First-principles data

## Ti6ZnSn [P4/mmm], -3% uniaxial strain along [001]
r2SCAN meta-GGA results
volume per atom: 16.9 Å³ per atom